Computed values

When the fluorine–manganese complex (F(i)–Mn(Ga)) in wurtzite gallium nitride (charge -1, spin 2, about Cs symmetry, nucleus: Ga with 4 N at 1.94 to 1.96 Å, 3.2 Å from the atom with the most spin) is calculated with PBEsol on HSE06 geometries (remark: the isotropic part lacks core polarization), the A_iso(⁶⁹Ga) is 22.6 MHz and the ⁶⁹Ga anisotropic hyperfine parameter b (A∥ = a + 2b) is 1.36 MHz.